Relaxed structures from a DFT study of a neutral C atom on As's site in clean InAs(001)-β2(2×4)

They can include metastable forms and reference structures, such as a clean host or a free molecule. Learned potentials proposed many of the starting structures, and made any amorphous part.

A slab (As87CH24In76, net moment 1 μB), relaxed in r2SCAN+rVV10 with the first 56 atoms held:
188
Lattice="17.2042 0 0 0 17.2042 0 0 0 30" pbc="T T F"
H 0.987 0 6
H 3.314 0 6
H 7.615 0 6
H 9.589 0 6
H 11.916 0 6
H 16.217 0 6
H 3.314 4.301 6
H 5.288 4.301 6
H 7.615 4.301 6
H 11.916 4.301 6
H 13.89 4.301 6
H 16.217 4.301 6
H 0.987 8.602 6
H 3.314 8.602 6
H 7.615 8.602 6
H 9.589 8.602 6
H 11.916 8.602 6
H 16.217 8.602 6
H 3.314 12.903 6
H 5.288 12.903 6
H 7.615 12.903 6
H 11.916 12.903 6
H 13.89 12.903 6
H 16.217 12.903 6
As 2.15 0 6.994
As 6.452 0 6.994
As 10.753 0 6.994
As 15.054 0 6.994
As 2.15 4.301 6.994
As 6.452 4.301 6.994
As 10.753 4.301 6.994
As 15.054 4.301 6.994
As 2.15 8.602 6.994
As 6.452 8.602 6.994
As 10.753 8.602 6.994
As 15.054 8.602 6.994
As 2.15 12.903 6.994
As 6.452 12.903 6.994
As 10.753 12.903 6.994
As 15.054 12.903 6.994
In 2.15 2.15 8.514
In 6.452 2.15 8.514
In 10.753 2.15 8.514
In 15.054 2.15 8.514
In 2.15 6.452 8.514
In 6.452 6.452 8.514
In 10.753 6.452 8.514
In 15.054 6.452 8.514
In 2.15 10.753 8.514
In 6.452 10.753 8.514
In 10.753 10.753 8.514
In 15.054 10.753 8.514
In 2.15 15.054 8.514
In 6.452 15.054 8.514
In 10.753 15.054 8.514
In 15.054 15.054 8.514
As 4.315 2.109 10.038
As 12.924 2.106 10.029
As 0.02 2.171 10.03
As 8.628 2.176 10.036
As 0.02 6.438 10.014
As 4.324 6.502 10.011
As 8.635 6.505 10.04
As 12.911 6.563 10.036
As 4.316 10.711 10.036
As 0.019 10.771 10.028
As 0.02 15.035 10.017
As 8.62 15.014 10.015
As 4.322 15.101 10.013
As 12.923 15.098 10.018
As 12.913 10.649 10.051
As 8.646 10.692 10.067
In 12.929 4.339 11.441
In 4.349 4.322 11.49
In 8.733 4.348 11.524
In 17.194 8.597 11.546
In 4.348 12.921 11.493
In 8.743 12.874 11.536
In 12.927 12.881 11.451
In 0.043 17.198 11.541
In 8.669 17.182 11.522
In 0.086 4.312 11.553
In 4.457 8.59 11.606
In 0.086 12.909 11.557
In 4.402 17.19 11.605
In 13.01 17.197 11.611
In 8.999 8.574 11.735
In 12.69 8.594 11.783
As 6.524 4.322 12.967
As 2.227 4.36 13.04
As 10.86 4.443 13.037
As 15.09 4.353 12.968
As 2.21 8.561 13.035
C 10.829 8.576 13.021
As 6.526 12.88 12.968
As 15.09 12.921 12.975
As 2.226 12.953 13.045
As 6.649 8.601 13.053
As 15.04 8.583 13.072
As 10.865 12.831 13.061
As 2.207 17.16 13.07
As 6.553 17.202 13.094
As 10.812 17.158 13.071
As 15.148 17.18 13.126
In 10.8 10.432 14.249
In 10.774 2.225 14.444
In 10.886 6.781 14.369
In 2.259 2.178 14.482
In 6.522 2.211 14.529
In 15.116 2.232 14.505
In 6.535 6.438 14.542
In 2.261 10.762 14.478
In 6.544 10.764 14.547
In 15.096 10.788 14.52
In 6.523 14.99 14.525
In 15.094 6.426 14.609
In 10.91 14.972 14.628
In 15.118 14.979 14.613
In 2.125 6.451 14.656
In 2.123 15.034 14.673
As 0.115 2.235 15.944
As 12.908 2.216 15.924
As 0.112 10.823 15.936
As 8.754 10.8 15.949
As 12.851 10.779 15.88
As 4.374 2.229 16.035
As 8.676 2.244 16.02
As 4.366 6.385 16.041
As 8.749 6.407 15.957
As 4.379 10.819 16.032
As 4.369 14.974 16.047
As 8.682 14.959 16.032
As 12.953 6.472 16.139
As 17.183 6.433 16.234
As 13.039 15.019 16.236
As 17.186 15.025 16.26
In 4.337 0.003 17.408
In 8.718 0.002 17.374
In 4.335 8.604 17.423
In 8.702 8.606 17.371
In 13.256 0.161 17.509
In 16.969 0.174 17.523
In 13.274 8.75 17.48
In 16.975 8.765 17.521
In 13.124 4.221 17.623
In 8.652 4.349 17.632
In 13.121 12.727 17.647
In 8.646 12.853 17.637
In 17.086 4.186 17.702
In 4.439 4.309 17.683
In 17.074 12.759 17.71
In 4.437 12.891 17.685
As 2.091 0.014 18.849
As 6.537 0.007 18.798
As 10.943 0.016 18.834
As 6.533 8.607 18.815
As 10.948 8.619 18.827
As 2.089 8.615 18.86
As 15.103 0.937 19.244
As 2.223 4.294 19.209
As 10.832 4.308 19.195
As 15.105 9.477 19.25
As 2.218 12.886 19.21
As 10.826 12.88 19.203
As 15.08 3.433 19.275
As 6.554 4.311 19.323
As 15.08 11.97 19.29
As 6.549 12.879 19.328
In 2.889 1.995 20.343
In 10.17 2.007 20.326
In 2.87 6.607 20.329
In 10.182 6.623 20.311
In 10.167 10.581 20.343
In 2.873 15.206 20.314
In 10.182 15.203 20.302
In 2.884 10.594 20.358
In 6.545 1.9 20.623
In 6.535 6.707 20.633
In 6.546 15.3 20.606
In 6.534 10.488 20.652
As 4.468 1.229 22.237
As 8.616 1.234 22.241
As 4.447 7.348 22.24
As 8.619 7.347 22.242
As 4.461 15.951 22.215
As 8.622 15.957 22.222
As 4.453 9.83 22.262
As 8.611 9.828 22.264

A slab (As87CH24In76, net moment 1 μB), relaxed in r2SCAN+rVV10 with the first 56 atoms held:
188
Lattice="17.2042 0 0 0 17.2042 0 0 0 30" pbc="T T F"
H 0.987 0 6
H 3.314 0 6
H 7.615 0 6
H 9.589 0 6
H 11.916 0 6
H 16.217 0 6
H 3.314 4.301 6
H 5.288 4.301 6
H 7.615 4.301 6
H 11.916 4.301 6
H 13.89 4.301 6
H 16.217 4.301 6
H 0.987 8.602 6
H 3.314 8.602 6
H 7.615 8.602 6
H 9.589 8.602 6
H 11.916 8.602 6
H 16.217 8.602 6
H 3.314 12.903 6
H 5.288 12.903 6
H 7.615 12.903 6
H 11.916 12.903 6
H 13.89 12.903 6
H 16.217 12.903 6
As 2.15 0 6.994
As 6.452 0 6.994
As 10.753 0 6.994
As 15.054 0 6.994
As 2.15 4.301 6.994
As 6.452 4.301 6.994
As 10.753 4.301 6.994
As 15.054 4.301 6.994
As 2.15 8.602 6.994
As 6.452 8.602 6.994
As 10.753 8.602 6.994
As 15.054 8.602 6.994
As 2.15 12.903 6.994
As 6.452 12.903 6.994
As 10.753 12.903 6.994
As 15.054 12.903 6.994
In 2.15 2.15 8.514
In 6.452 2.15 8.514
In 10.753 2.15 8.514
In 15.054 2.15 8.514
In 2.15 6.452 8.514
In 6.452 6.452 8.514
In 10.753 6.452 8.514
In 15.054 6.452 8.514
In 2.15 10.753 8.514
In 6.452 10.753 8.514
In 10.753 10.753 8.514
In 15.054 10.753 8.514
In 2.15 15.054 8.514
In 6.452 15.054 8.514
In 10.753 15.054 8.514
In 15.054 15.054 8.514
As 4.316 2.106 10.037
As 12.925 2.104 10.031
As 0.019 2.17 10.029
As 8.629 2.177 10.038
As 8.62 6.429 10.011
As 0.009 6.514 10.034
As 4.323 6.501 10.01
As 12.939 6.575 10.039
As 0.008 10.693 10.049
As 4.315 10.71 10.036
As 8.63 10.776 10.037
As 0.019 15.033 10.016
As 8.619 15.024 10.013
As 4.323 15.101 10.013
As 12.924 15.101 10.019
As 12.94 10.634 10.055
In 12.983 4.343 11.437
In 12.984 12.876 11.442
In 0.062 4.343 11.513
In 4.33 4.32 11.485
In 8.717 8.586 11.533
In 0.061 12.874 11.517
In 4.327 12.92 11.49
In 0.038 17.196 11.542
In 8.668 17.186 11.525
In 8.73 4.321 11.567
In 4.354 8.589 11.607
In 8.732 12.915 11.571
In 4.403 17.189 11.604
In 13.026 17.197 11.612
In 16.941 8.592 11.742
In 13.319 8.593 11.775
As 6.508 4.303 12.971
As 2.205 4.375 13.022
As 10.888 4.369 13.03
As 15.105 4.443 12.986
As 2.12 8.563 13.028
As 10.916 8.56 13.02
C 15.14 8.587 13.05
As 15.106 12.82 12.995
As 2.202 12.932 13.029
As 6.508 12.898 12.972
As 10.89 12.931 13.037
As 6.554 -0.002 13.097
As 6.551 8.601 13.067
As 2.208 17.158 13.064
As 10.818 17.156 13.064
As 15.152 17.179 13.14
In 15.128 6.764 14.349
In 15.126 10.457 14.267
In 2.258 2.19 14.456
In 6.522 2.2 14.547
In 10.781 2.184 14.459
In 15.122 2.277 14.485
In 6.524 6.416 14.534
In 2.242 10.747 14.488
In 10.803 10.74 14.485
In 6.523 10.785 14.54
In 6.524 15 14.542
In 15.124 14.928 14.591
In 2.12 15.018 14.649
In 2.116 6.466 14.655
In 10.931 6.467 14.652
In 10.922 15.018 14.652
As 0.118 2.234 15.923
As 12.924 2.215 15.924
As 0.045 10.787 15.858
As 13 10.767 15.859
As 4.364 2.231 16.031
As 8.678 2.241 16.034
As 4.362 6.383 16.038
As 8.687 6.374 16.037
As 4.368 10.822 16.032
As 8.679 10.831 16.031
As 4.36 14.972 16.043
As 8.684 14.963 16.047
As 13.13 6.469 16.141
As 17.123 6.467 16.143
As 13.061 15.015 16.24
As 17.188 15.012 16.24
In 4.329 0.003 17.402
In 8.713 0.002 17.392
In 4.333 8.604 17.419
In 8.712 8.604 17.406
In 13.281 0.16 17.508
In 16.972 0.168 17.495
In 13.269 8.752 17.505
In 16.985 8.761 17.493
In 13.19 4.214 17.62
In 17.061 4.22 17.632
In 13.201 12.714 17.637
In 17.05 12.721 17.649
In 4.429 4.309 17.682
In 8.62 4.311 17.691
In 4.43 12.893 17.687
In 8.619 12.892 17.697
As 2.081 0.013 18.833
As 6.523 0.007 18.803
As 10.959 0.014 18.829
As 2.087 8.618 18.849
As 6.525 8.609 18.822
As 10.954 8.619 18.845
As 15.13 0.929 19.241
As 2.195 4.308 19.178
As 10.857 4.309 19.181
As 2.195 12.876 19.182
As 10.856 12.877 19.186
As 15.122 3.423 19.276
As 15.13 9.464 19.252
As 15.122 11.958 19.316
As 6.521 4.299 19.356
As 6.522 12.892 19.362
In 2.861 2.007 20.319
In 10.184 2.008 20.318
In 2.862 6.607 20.317
In 10.185 6.608 20.316
In 2.877 10.597 20.347
In 10.17 10.597 20.347
In 2.851 15.196 20.293
In 10.194 15.197 20.292
In 6.522 1.889 20.641
In 6.524 6.709 20.643
In 6.523 15.312 20.625
In 6.523 10.487 20.664
As 4.426 1.234 22.229
As 8.618 1.234 22.228
As 4.429 7.348 22.238
As 8.618 7.347 22.239
As 4.421 15.955 22.21
As 8.625 15.956 22.21
As 4.435 9.83 22.261
As 8.611 9.829 22.262

A slab (As87CH24In76, net moment 1 μB), relaxed in r2SCAN+rVV10 with the first 56 atoms held:
188
Lattice="17.2042 0 0 0 17.2042 0 0 0 30" pbc="T T F"
H 0.987 0 6
H 3.314 0 6
H 7.615 0 6
H 9.589 0 6
H 11.916 0 6
H 16.217 0 6
H 3.314 4.301 6
H 5.288 4.301 6
H 7.615 4.301 6
H 11.916 4.301 6
H 13.89 4.301 6
H 16.217 4.301 6
H 0.987 8.602 6
H 3.314 8.602 6
H 7.615 8.602 6
H 9.589 8.602 6
H 11.916 8.602 6
H 16.217 8.602 6
H 3.314 12.903 6
H 5.288 12.903 6
H 7.615 12.903 6
H 11.916 12.903 6
H 13.89 12.903 6
H 16.217 12.903 6
As 2.15 0 6.994
As 6.452 0 6.994
As 10.753 0 6.994
As 15.054 0 6.994
As 2.15 4.301 6.994
As 6.452 4.301 6.994
As 10.753 4.301 6.994
As 15.054 4.301 6.994
As 2.15 8.602 6.994
As 6.452 8.602 6.994
As 10.753 8.602 6.994
As 15.054 8.602 6.994
As 2.15 12.903 6.994
As 6.452 12.903 6.994
As 10.753 12.903 6.994
As 15.054 12.903 6.994
In 2.15 2.15 8.514
In 6.452 2.15 8.514
In 10.753 2.15 8.514
In 15.054 2.15 8.514
In 2.15 6.452 8.514
In 6.452 6.452 8.514
In 10.753 6.452 8.514
In 15.054 6.452 8.514
In 2.15 10.753 8.514
In 6.452 10.753 8.514
In 10.753 10.753 8.514
In 15.054 10.753 8.514
In 2.15 15.054 8.514
In 6.452 15.054 8.514
In 10.753 15.054 8.514
In 15.054 15.054 8.514
As 4.315 2.103 10.035
As 8.631 2.172 10.037
As 0.007 6.375 10.038
As 8.62 6.425 10.011
As 12.941 6.422 10.047
As 4.323 6.501 10.01
As 4.316 10.704 10.037
As 12.924 10.695 10.029
As 0.02 10.761 10.027
As 8.629 10.776 10.037
As 8.619 15.03 10.012
As 0.02 15.05 10.014
As 4.323 15.107 10.012
As 12.923 15.12 10.015
As 0.006 2.23 10.054
As 12.942 2.186 10.062
In 0.017 0.029 11.52
In 4.282 4.317 11.483
In 0.018 8.563 11.517
In 8.675 8.583 11.531
In 0.091 12.912 11.538
In 4.338 12.921 11.478
In 12.96 12.914 11.459
In 8.678 17.187 11.535
In 13.038 0.035 11.583
In 8.777 4.316 11.564
In 4.392 8.584 11.609
In 13.037 8.558 11.579
In 8.724 12.919 11.564
In 4.39 17.191 11.613
In 13.298 4.314 11.691
In 16.958 4.312 11.736
As 6.509 4.298 12.938
As 2.113 4.347 12.981
As 10.966 4.344 13.002
C 15.117 4.322 12.971
As 6.508 12.899 12.974
As 15.107 12.934 12.98
As 2.225 12.955 13.037
As 10.873 12.952 13.044
As 6.552 0.001 13.091
As 15.147 0.072 13.132
As 2.192 8.538 13.053
As 10.832 8.535 13.054
As 15.147 8.483 13.126
As 6.552 8.594 13.091
As 2.189 17.177 13.06
As 10.835 17.176 13.061
In 15.117 2.517 14.272
In 15.119 6.071 14.357
In 2.236 2.204 14.476
In 6.518 2.208 14.533
In 10.795 2.198 14.484
In 6.52 6.387 14.528
In 2.256 10.758 14.459
In 6.52 10.79 14.547
In 10.783 10.753 14.461
In 15.118 10.765 14.484
In 6.521 15.007 14.539
In 2.111 6.394 14.647
In 15.121 15.039 14.59
In 10.924 6.395 14.655
In 2.119 15.048 14.652
In 10.923 15.048 14.654
As 12.991 2.24 15.865
As 0.045 2.258 15.862
As 0.114 10.812 15.923
As 12.923 10.793 15.928
As 4.362 2.231 16.022
As 8.671 2.239 16.028
As 4.358 6.363 16.031
As 8.679 6.355 16.038
As 4.362 10.818 16.031
As 8.677 10.828 16.032
As 4.36 14.979 16.042
As 8.683 14.969 16.044
As 13.124 6.371 16.145
As 17.121 6.37 16.142
As 13.061 15.025 16.243
As 17.185 15.023 16.24
In 4.327 0.009 17.404
In 8.709 0.007 17.395
In 4.326 8.588 17.404
In 8.711 8.59 17.394
In 16.952 8.705 17.439
In 13.301 0.189 17.467
In 16.947 0.195 17.454
In 13.295 8.696 17.454
In 13.165 4.158 17.663
In 17.08 4.165 17.671
In 4.427 4.296 17.685
In 8.614 4.296 17.698
In 13.168 12.745 17.685
In 17.077 12.751 17.692
In 4.426 12.896 17.678
In 8.617 12.896 17.689
As 2.065 0.029 18.815
As 6.52 0.009 18.807
As 10.969 0.031 18.813
As 2.062 8.587 18.814
As 6.521 8.596 18.805
As 10.972 8.588 18.813
As 15.128 0.905 19.241
As 2.205 4.284 19.197
As 10.84 4.285 19.202
As 15.129 9.443 19.215
As 2.205 12.886 19.191
As 10.84 12.886 19.197
As 15.121 3.391 19.306
As 15.121 11.936 19.308
As 6.517 4.288 19.362
As 6.518 12.89 19.351
In 2.869 1.989 20.334
In 10.169 1.989 20.334
In 2.857 6.599 20.305
In 10.181 6.6 20.306
In 2.853 10.573 20.312
In 10.184 10.574 20.313
In 2.844 15.218 20.282
In 10.195 15.22 20.284
In 6.519 6.701 20.633
In 6.518 10.481 20.64
In 6.519 15.305 20.621
In 6.519 1.882 20.654
As 4.428 1.22 22.245
As 8.609 1.22 22.246
As 4.423 7.345 22.224
As 8.615 7.345 22.225
As 4.421 9.826 22.227
As 8.615 9.826 22.227
As 4.416 15.943 22.207
As 8.621 15.944 22.207

A slab (As87CH24In76, net moment 1 μB), relaxed in r2SCAN+rVV10 with the first 56 atoms held:
188
Lattice="17.2042 0 0 0 17.2042 0 0 0 30" pbc="T T F"
H 0.987 0 6
H 3.314 0 6
H 7.615 0 6
H 9.589 0 6
H 11.916 0 6
H 16.217 0 6
H 3.314 4.301 6
H 5.288 4.301 6
H 7.615 4.301 6
H 11.916 4.301 6
H 13.89 4.301 6
H 16.217 4.301 6
H 0.987 8.602 6
H 3.314 8.602 6
H 7.615 8.602 6
H 9.589 8.602 6
H 11.916 8.602 6
H 16.217 8.602 6
H 3.314 12.903 6
H 5.288 12.903 6
H 7.615 12.903 6
H 11.916 12.903 6
H 13.89 12.903 6
H 16.217 12.903 6
As 2.15 0 6.994
As 6.452 0 6.994
As 10.753 0 6.994
As 15.054 0 6.994
As 2.15 4.301 6.994
As 6.452 4.301 6.994
As 10.753 4.301 6.994
As 15.054 4.301 6.994
As 2.15 8.602 6.994
As 6.452 8.602 6.994
As 10.753 8.602 6.994
As 15.054 8.602 6.994
As 2.15 12.903 6.994
As 6.452 12.903 6.994
As 10.753 12.903 6.994
As 15.054 12.903 6.994
In 2.15 2.15 8.514
In 6.452 2.15 8.514
In 10.753 2.15 8.514
In 15.054 2.15 8.514
In 2.15 6.452 8.514
In 6.452 6.452 8.514
In 10.753 6.452 8.514
In 15.054 6.452 8.514
In 2.15 10.753 8.514
In 6.452 10.753 8.514
In 10.753 10.753 8.514
In 15.054 10.753 8.514
In 2.15 15.054 8.514
In 6.452 15.054 8.514
In 10.753 15.054 8.514
In 15.054 15.054 8.514
As 12.924 2.1 10.03
As 0.021 2.167 10.03
As 0.021 6.437 10.015
As 4.339 6.415 10.041
As 8.607 6.365 10.034
As 12.923 6.508 10.015
As 4.314 10.698 10.036
As 12.925 10.699 10.032
As 0.019 10.767 10.031
As 8.629 10.765 10.036
As 0.02 15.04 10.016
As 8.62 15.037 10.011
As 4.322 15.11 10.011
As 12.923 15.114 10.017
As 4.332 2.184 10.066
As 8.616 2.23 10.059
In 8.637 0.014 11.506
In 12.899 4.311 11.473
In 8.638 8.551 11.504
In 0.099 12.911 11.547
In 4.338 12.92 11.473
In 12.956 12.914 11.465
In 4.42 0.022 11.571
In 0.151 4.31 11.55
In 4.418 8.548 11.569
In 0.055 8.593 11.551
In 13.007 8.594 11.623
In 8.716 12.917 11.553
In 0.056 17.199 11.55
In 13.007 17.202 11.623
In 4.68 4.316 11.695
In 8.375 4.313 11.74
As 15.109 4.333 12.947
C 6.515 4.305 12.955
As 2.326 4.356 13.001
As 10.75 4.353 12.985
As 6.506 12.901 12.968
As 10.866 12.95 13.042
As 15.108 12.936 12.98
As 2.23 12.953 13.044
As 6.546 0.097 13.097
As 2.225 8.535 13.06
As 6.545 8.503 13.095
As 10.797 8.534 13.059
As 15.151 8.571 13.128
As 2.225 17.179 13.061
As 10.797 17.176 13.06
As 15.152 17.183 13.128
In 6.517 2.517 14.277
In 6.518 6.091 14.278
In 2.273 2.204 14.482
In 10.76 2.203 14.475
In 15.12 2.229 14.514
In 6.518 10.747 14.502
In 2.265 10.756 14.467
In 10.774 10.753 14.466
In 15.12 10.813 14.522
In 6.519 15.055 14.496
In 15.122 6.371 14.616
In 15.123 14.994 14.626
In 2.145 6.396 14.665
In 10.89 6.391 14.657
In 10.908 15.048 14.651
In 2.133 15.052 14.652
As 0.121 2.231 15.942
As 12.913 2.215 15.937
As 4.447 2.263 15.946
As 8.59 2.272 15.945
As 0.124 10.82 15.944
As 12.914 10.802 15.945
As 4.437 6.337 15.958
As 8.603 6.328 15.957
As 4.381 10.816 16.018
As 8.657 10.825 16.015
As 4.378 14.986 16.028
As 8.663 14.977 16.025
As 13.043 6.408 16.241
As 17.198 6.406 16.248
As 13.045 15.024 16.251
As 17.201 15.022 16.253
In 4.381 0.048 17.34
In 8.659 0.047 17.326
In 4.379 8.557 17.342
In 8.663 8.558 17.329
In 13.258 0.16 17.526
In 16.985 0.165 17.519
In 13.26 8.741 17.524
In 16.986 8.751 17.516
In 4.432 4.297 17.641
In 8.61 4.298 17.649
In 13.154 4.154 17.708
In 17.09 4.159 17.722
In 13.146 12.756 17.7
In 17.1 12.762 17.71
In 4.443 12.899 17.661
In 8.599 12.899 17.668
As 2.135 0.036 18.79
As 6.524 0.012 18.81
As 10.9 0.036 18.785
As 2.133 8.593 18.792
As 6.524 8.595 18.809
As 10.903 8.594 18.788
As 2.233 4.287 19.194
As 10.812 4.288 19.195
As 2.235 12.889 19.194
As 10.811 12.889 19.195
As 15.123 0.882 19.261
As 15.117 3.376 19.333
As 6.519 4.29 19.336
As 15.125 9.483 19.254
As 15.12 11.977 19.312
As 6.519 12.891 19.351
In 2.895 1.994 20.332
In 10.146 1.994 20.33
In 2.877 6.603 20.303
In 10.164 6.604 20.302
In 2.9 10.575 20.307
In 10.141 10.576 20.305
In 2.883 15.225 20.274
In 10.159 15.226 20.273
In 6.522 1.898 20.646
In 6.522 6.69 20.626
In 6.521 10.482 20.643
In 6.522 15.308 20.623
As 4.435 7.343 22.229
As 8.609 7.345 22.23
As 4.436 9.824 22.244
As 8.607 9.826 22.244
As 4.429 15.95 22.219
As 8.615 15.948 22.219
As 4.442 1.226 22.252
As 8.602 1.225 22.252
